First-principles data

Task: estimate the DFT-r2SCAN result for spinel Sc2ZnSe4.
Answer: formation enthalpy -1.64 eV/atom